DFT results

Compound & Space group & Case & Functional & Remark & Result \\
\hline
non-polar orthorhombic (Pbcn) HfO$_{2}$ with Sn on 6.25% of the cation sites and uncompensated vacancies on 1.56% of the O sites & - & fully relaxed, single Hf$_{30}$Sn$_{2}$O$_{63}$ SQS & LDA & not checked against measurements & smallest pseudocubic lattice constant 4.884 Å; intermediate pseudocubic lattice parameter 5.144 Å; longest pseudocubic lattice parameter 5.632 Å \\
oxidation of the Ge–Si bond in the SiGe cluster model GeH(SiH$_{3}$)F-SiH$_{3}$ by H$_{2}$O$_{2}$ in aqueous solution & - & stepwise oxidation mechanism, 3 additional explicit waters, etchant concentration 1 mol/L & ωB97M-V/SMD//B3LYP-D4 & this method missed its lab check; in ωB97M-V/SMD it lies below a neighboring minimum, so is no barrier from that side & G$_{rel}$ of the 1st TS (Si–O formation with 2-fold H transfer, 25 °C, separated reactants as reference) 74.9 kJ mol⁻¹ \\
interstitially incorporated In in amorphous Si$_{3}$N$_{4}$ & - & charge state +1, E$_{F}$ at midgap, averaged over the lowest-energy site of each cell & r2SCAN+rVV10 on r2SCAN geometries & not checked against measurements; a learned potential made the glass; the guest binds to a flaw of the glass in some cells; the glass settled further in some cells & solution energy relative to bulk In 1.23 eV; dissolution energy with respect to a free In atom -1.42 eV \\
wurtzite GaN & - & carbon interstitial & HSE06 & a lower state may be missing; the host's gap may be too narrow; this method missed its lab check & (2+/4+) defect level above the top of the valence band 0.31 eV; (2+/4+) defect level below the bottom of the conduction band 2.90 eV; (1+/2+) defect level above the top of the valence band 1.59 eV; (1+/2+) defect level below the bottom of the conduction band 1.62 eV; (0/1+) defect level above the top of the valence band 2.36 eV; donor ionization energy (0/1+) 0.85 eV \\
1H-MoS$_{2}$ monolayer, free-standing, with one top-side S point vacancy and one Li atom & - & - & HSE06+rVV10 on r2SCAN+rVV10 geometries & not checked against measurements; assumes that the spin changes freely & through-layer migration barrier for an atom landing on the upper face, relative to its landing site 4.69 eV; bottom-to-top penetration barrier (E$_{b}$) from the as-landed adsorbed state 4.62 eV \\
gas-phase reaction InCl2(SMe) → InCl2 + SMe & - & - & a collision-limit estimate on ωB97M-V//PBE0-D3(BJ) & not checked against measurements & maximum possible log10 k∞ at 200 °C, k∞ in s⁻¹ -11.6; maximum possible log10 k∞ at 300 °C, k∞ in s⁻¹ -6.4; maximum possible log10 k∞ at 400 °C, k∞ in s⁻¹ -2.7 \\
amorphous InGaZnO_x (In/Ga/Zn molar ratio 3/1/1) & - & Zn atom (bonded to 3 O; to 4 O without the defect; 3.51 Å from the defect) at an O vacancy holding two H (charge +2; as one H on metal and a hydroxyl; the missing O was bonded to 1 In and 3 Zn; nearest metals In at 2.0 Å, Zn at 2.1 Å, Zn at 2.3 Å, Zn at 2.8 Å and Zn at 3.1 Å) & HSE06 on r2SCAN geometries & such values missed their lab check; a learned potential made the glass & C_Q(⁶⁷Zn) 54.4 MHz \\
amorphous AlF3 & - & reaction Al* + 3 F* + 2 SiBr4(g) → Al vacancy + AlFBr2(g) + 2 SiFBr3(g) at a top Al atom (originally bonded to 5 F), 1.39 nm² cell & ωB97M-V//r2SCAN+rVV10 & r2SCAN+rVV10 missed its lab check on which materials etch; one site of one small amorphous model & overall reaction energy per atom removed 3.56 eV \\
Si3N4 & P63/m & β-Si3N4-type structure, in compression along [0001], other stresses relaxed & r²SCAN & - & ε$_{trans}$ (⊥ load, ⊥ [2$\bar{1}$$\bar{1}$0]) at ε$_{axial}$ = −0.8% 0.1 %; ε$_{trans}$ (⊥ load, ⊥ [2$\bar{1}$$\bar{1}$0]) at ε$_{axial}$ = −2% 0.4 %; ε$_{trans}$ (⊥ load, ⊥ [2$\bar{1}$$\bar{1}$0]) at ε$_{axial}$ = −4% 0.7 %; ε$_{trans}$ (⊥ load, ⊥ [2$\bar{1}$$\bar{1}$0]) at ε$_{axial}$ = −6% 1.0 %; ε$_{trans}$ (⊥ load, ⊥ [2$\bar{1}$$\bar{1}$0]) at ε$_{axial}$ = −8% 1.4 %; ε$_{trans}$ (⊥ load, ⊥ [2$\bar{1}$$\bar{1}$0]) at ε$_{axial}$ = −10% 1.7 % \\
NiAl & Pm-3m & free-standing 1.27 nm diameter [111] nanowire, 54 atoms per repeat, as Al27Ni27, 300 K, current along the wire, by projection on atomic spheres & r²SCAN & - & relative contribution of under-coordinated atoms to the ballistic conductance 56.0 % \\
vacancy of Se beside a vacancy of Se in free-standing monolayer PdSe2 (pentagonal) & - & - & r2SCAN+rVV10 & not checked against measurements & formation energy for q = 0 with μ_Se = E(bulk Se) 4.64 eV; defect formation energy in the neutral charge state, Se-rich limit 4.64 eV; defect formation energy in the neutral charge state, Pd-rich limit 4.13 eV \\
amorphous In-Zn oxide (In:Zn = 5:1) & - & In atom (bonded to 6 O; 3.21 Å from the defect) at interstitial H (charge +1; as a hydroxyl; nearest metals In at 2.4 Å, Zn at 2.5 Å, In at 2.6 Å, Zn at 2.9 Å and In at 3.2 Å) & LAK on r2SCAN geometries & such values missed their lab check, which had only other elements; a learned potential made the glass & ¹¹⁵In nuclear quadrupole coupling constant (C_Q) -314 MHz \\
bare Ru(0001) & - & reaction Ti(NMe2)4 → C8H23N4Ti* + H* (by C-H scission; Ti(NMe2)4 = tetrakis(dimethylamido)titanium), 1.01 nm² cell & optB88-vdW//r2SCAN+rVV10 & not checked against measurements & ΔE, separated reactants → adsorbed products -3.42 eV \\
amorphous InGaZnO_x (In/Ga/Zn molar ratio 10/1/1) & - & In atom (bonded to 6 O; 3.52 Å from the defect) at an O vacancy (charge 0; the missing O was bonded to 3 In; nearest metals In at 1.9 Å, In at 2.0 Å, In at 2.3 Å, In at 3.5 Å and In at 3.8 Å) & LAK on r2SCAN geometries & such values missed their lab check, which had only other elements; a learned potential made the glass; it may ionize in a larger cell & ¹¹⁵In nuclear quadrupole coupling constant (C_Q) -64 MHz \\
Ge substituting for one Mo atom at a depth of 1.7 Å in Si-terminated hexagonal MoSi$_{2}$(10$\bar{1}$1) & - & Ge shifts off the site during geometry optimization & RPBE on rescaled rev-vdW-DF2 geometries & the same calculation in rev-vdW-DF2 missed its lab check on pure metals & substitution energy of Ge for Mo relative to bulk Ge and bulk Mo 1.85 eV; E$_{seg}$ (vs. equivalent site 4.6 Å deep, negative when this site is preferred) -2.72 eV \\
gas-phase reaction Ru(CO)3(tBu-dad) → Ru(CO)3 + tBu-dad & - & tBu-dad: 1,4-di-tert-butyl-1,4-diazabutadiene & PBE0-D3(BJ) & - & d$_{reactant}$(Ru-N), leaving ligand 2.073 Å; total Wiberg-Mayer bond index to the leaving ligand 1.09; Bader charge of the leaving ligand in the reactant -0.35 e; D$_{e}$ to unrelaxed fragments 447 kJ mol⁻¹ \\
the aqueous conversion of [Ga(C3H7NO2)(OH)(H2O)4]²⁺ (octahedral, singlet, ligand bound by 1 carboxyl O, protonated at amine N) to [Ga(C3H6NO2)(H2O)4]²⁺ (octahedral, singlet, ligand bound by 1 amine N and 1 carboxyl O) & - & balanced by liquid water; ligand, in any protonation state: β-alaninate & r2SCAN-D4/SMD//B3LYP-D4 with no outer waters & not checked against measurements & standard free energy change ΔG° at 25 °C 13.4 kJ mol⁻¹ \\
Cu & Fm-3m & Zr on Cu's site at the top of the slip by 1/6[11-2] on (111) & RPBE on r2SCAN geometries & not checked against measurements & E$_{seg}$ at the site nearest the fault plane, negative for binding -0.112 eV \\
MoN & Pnma & Ru migration by the vacancy mechanism, on Mo's site, paired with a vacancy of Mo, axes b < c < a & r²SCAN & not checked against measurements; the perfect host can distort, which makes this less sure & solute–vacancy binding energy (positive = attractive) 0.22 eV \\
gas-phase reaction NbH3Cp2 → NbH2(cyclo[CCHCHCHCH])Cp + H2 & - & - & PBE0-D3(BJ) & not checked against measurements & reaction enthalpy at 298 K 269.1 kJ mol⁻¹; reaction entropy change, ΔS$_{r}$, at 298 K and 1 bar 139 J/(mol K) \\
dissociation of gaseous OsOF⁺ into OsO and F⁺ & - & - & ωB97M-V//ωB97X-D3(BJ) & not checked against measurements; a ground state's spin is unsure; spin-contaminated; lacks the spin-orbit correction & ΔE$_{diss}$(0 K) 13.43 eV \\
amorphous Ta$_{2}$O$_{5}$ with 4.7×10¹⁴ OH/cm² & - & reaction O-[C4H12NSi]* + HfCl4 → O-HfCl3* + [C4H12NSi]Cl at a full inhibitor layer of bis(dimethylamino)dimethylsilane (bound by SiMe2(NMe2)2 + H* → SiC4H12N* + C2H7N; 3.1 per nm²), at a gas pressure of 10 Pa, in a 1.27 nm² simulation cell & transition-state theory on HSE06-D3(BJ)//r2SCAN+rVV10 & not checked against measurements; one patch of a glass that a learned potential made; the slab has a lower form; with estimated vibrations & base-10 logarithm of the unimolecular rate constant from the adsorbed state in s⁻¹ at 250 °C -5.0 \\
a-Al$_{2}$O$_{3}$ (7.2 F/nm²) & - & Cl atom (in Cl3Hf; bonded to Hf; Cl-Hf 2.33 Å) of reacted HfCl4 (split into Cl3Hf (on F and O) and Cl (on Al)), adsorbed at an areal density of 0.90/nm² & r2SCAN ΔSCF on r2SCAN+rVV10 geometries & its lab check passed, but had no case like this; one small patch, and a learned potential made the glass; the surface is metastable, as it has a lower form; other products may be lower & Cl 2p3/2 XPS peak position on a binding-energy scale zeroed at the adsorbate-free surface's vacuum level and calibrated with one measured line 205.33 eV \\
O vacancy with extra H and F, near the a-Al$_{2}$O$_{3}$/a-InGaZnO$_{4}$ interface & - & 2.4 Å into the a-InGaZnO$_{4}$ from interface 1 & TASK & one site in one model; the glass itself may hold the carrier; the same calculation in HSE06 missed its lab check & (+2/0) charge transition level above the VBM of amorphous InGaZnO$_{4}$ 2.40 eV \\